Simulation summary

Q: What does r2SCAN+rVV10 give for monoclinic Nb2PtSe2S4 in C2/m?
A: The ε2^inter(3 eV) is 9.9 and the ε2^inter(5 eV) is 12.

Task: estimate the DFT-r2SCAN result for Ta4NbRh5 in P4/mmm.
Answer: ε2^inter(0.5 eV) 41, ε2^inter(0.75 eV) 25, ε2^inter(1 eV) 19, ε2^inter(1.25 eV) 17, ε2^inter(1.5 eV) 16 and ε2^inter(2 eV) 29

Q: What does DFT-r2SCAN give for monoclinic Ti6NS2 in C2/m?
A: The ε2^inter(0.5 eV) is 68, the ε2^inter(0.75 eV) is 57, the ε2^inter(1 eV) is 45, the ε2^inter(1.25 eV) is 35, the ε2^inter(1.5 eV) is 30 and the ε2^inter(2 eV) is 22.

Q: What does DFT-r2SCAN give for orthorhombic NdNiSi2 in Cmcm?
A: The ε2^inter(0.5 eV) is 33, the ε2^inter(0.75 eV) is 20, the ε2^inter(1 eV) is 15, the ε2^inter(1.25 eV) is 17, the ε2^inter(1.5 eV) is 19 and the ε2^inter(2 eV) is 18.

Q: What does DFT-r2SCAN give for tetragonal Pd9Cu2In in P4/mmm?
A: The ε2^inter(0.5 eV) is 146, the ε2^inter(0.75 eV) is 55, the ε2^inter(1 eV) is 33, the ε2^inter(1.25 eV) is 28, the ε2^inter(1.5 eV) is 24 and the ε2^inter(2 eV) is 17.

Q: What does DFT-r2SCAN give for LaYPd2In4 in Amm2?
A: The ε2^inter(0.5 eV) is 51, the ε2^inter(0.75 eV) is 45, the ε2^inter(1 eV) is 25, the ε2^inter(1.25 eV) is 23, the ε2^inter(1.5 eV) is 25 and the ε2^inter(2 eV) is 21.

Task: estimate the DFT-r2SCAN result for tetragonal BaSr2Mg2 in P4/mbm.
Answer: ε2^inter(0.5 eV) 57, ε2^inter(0.75 eV) 49, ε2^inter(1 eV) 27, ε2^inter(1.25 eV) 18, ε2^inter(1.5 eV) 12 and ε2^inter(2 eV) 9.1

Q: What does DFT-r2SCAN give for rhombohedral Hf4MoC3N2 in R-3m?
A: The ε2^inter(0.5 eV) is 65, the ε2^inter(0.75 eV) is 37, the ε2^inter(1 eV) is 30, the ε2^inter(1.25 eV) is 32, the ε2^inter(1.5 eV) is 27 and the ε2^inter(2 eV) is 8.8.

Q: What does DFT-r2SCAN give for Sr2MgGa3Sn4 in P-4m2?
A: The ε2^inter(3 eV) is 17 and the ε2^inter(5 eV) is 4.3.

Q: What does DFT-r2SCAN give for orthorhombic CaSn5 in Immm?
A: The ε2^inter(3 eV) is 8.5 and the ε2^inter(5 eV) is 5.3.

Task: estimate the DFT-r2SCAN result for tetragonal SrZnAs2 in I4/mmm.
Answer: ε2^inter(3 eV) 6.4 and ε2^inter(5 eV) 13

Task: estimate the DFT-r2SCAN result for cubic CoNi3Si8 in Pm-3m.
Answer: ε2^inter(0.5 eV) 29, ε2^inter(0.75 eV) 32, ε2^inter(1 eV) 16, ε2^inter(1.25 eV) 9.5, ε2^inter(1.5 eV) 8.2 and ε2^inter(2 eV) 8.7

Task: estimate the DFT-r2SCAN result for tetragonal NbPdBi in I4/mmm.
Answer: ε2^inter(3 eV) 15 and ε2^inter(5 eV) 9.6

Q: What does DFT-r2SCAN give for cubic NaEuB12 in Fm-3m?
A: The ε2^inter(0.5 eV) is 64, the ε2^inter(0.75 eV) is 20, the ε2^inter(1 eV) is 4.6, the ε2^inter(1.25 eV) is 3.2, the ε2^inter(1.5 eV) is 2.4 and the ε2^inter(2 eV) is 1.6.

Task: estimate the DFT-r2SCAN result for orthorhombic YZr2Ga in Cmcm.
Answer: ε2^inter(0.5 eV) 77, ε2^inter(0.75 eV) 49, ε2^inter(1 eV) 45, ε2^inter(1.25 eV) 33, ε2^inter(1.5 eV) 22 and ε2^inter(2 eV) 13

Q: What does DFT-r2SCAN give for tetragonal ThPd5Cu2 in I4/mmm?
A: The ε2^inter(0.5 eV) is 21, the ε2^inter(0.75 eV) is 31, the ε2^inter(1 eV) is 36, the ε2^inter(1.25 eV) is 45, the ε2^inter(1.5 eV) is 39 and the ε2^inter(2 eV) is 26.

Task: estimate the DFT-r2SCAN result for La4Ir3 in R-3m.
Answer: ε2^inter(0.5 eV) 60, ε2^inter(0.75 eV) 25, ε2^inter(1 eV) 15, ε2^inter(1.25 eV) 17, ε2^inter(1.5 eV) 31 and ε2^inter(2 eV) 19

Task: estimate the DFT-r2SCAN result for LaCuAs2 in P4/nmm.
Answer: ε2^inter(0.5 eV) 30, ε2^inter(0.75 eV) 12, ε2^inter(1 eV) 9.0, ε2^inter(1.25 eV) 8.4, ε2^inter(1.5 eV) 7.4 and ε2^inter(2 eV) 9.9

Q: What does r2SCAN+U give for cubic CaMn3Ga4O12 in Im-3?
A: The ε2^inter(0.5 eV) is 9.3, the ε2^inter(0.75 eV) is 3.1, the ε2^inter(1 eV) is 1.8, the ε2^inter(1.25 eV) is 1.1, the ε2^inter(1.5 eV) is 1.1 and the ε2^inter(2 eV) is 0.26.

Task: estimate the r2SCAN+rVV10 result for monoclinic La6SbP2S3 in C2/m.
Answer: ε2^inter(3 eV) 5.7 and ε2^inter(5 eV) 6.7

Q: What does DFT-r2SCAN give for monoclinic Sc6CS5 in C2/m?
A: The ε2^inter(0.5 eV) is 24, the ε2^inter(0.75 eV) is 20, the ε2^inter(1 eV) is 16, the ε2^inter(1.25 eV) is 7.7, the ε2^inter(1.5 eV) is 4.7 and the ε2^inter(2 eV) is 3.1.

Task: estimate the DFT-r2SCAN result for Ta10Ge7 in P-31m.
Answer: ε2^inter(0.5 eV) 75, ε2^inter(0.75 eV) 51, ε2^inter(1 eV) 40, ε2^inter(1.25 eV) 37, ε2^inter(1.5 eV) 35 and ε2^inter(2 eV) 22

Q: What does DFT-r2SCAN give for Au2InSb in Amm2?
A: The ε2^inter(0.5 eV) is 42, the ε2^inter(0.75 eV) is 60, the ε2^inter(1 eV) is 73, the ε2^inter(1.25 eV) is 62, the ε2^inter(1.5 eV) is 39 and the ε2^inter(2 eV) is 19.

Q: What does DFT-r2SCAN give for hexagonal GdNiP in P6_3/mmc?
A: The ε2^inter(0.5 eV) is 26, the ε2^inter(0.75 eV) is 11, the ε2^inter(1 eV) is 11, the ε2^inter(1.25 eV) is 17, the ε2^inter(1.5 eV) is 17 and the ε2^inter(2 eV) is 11.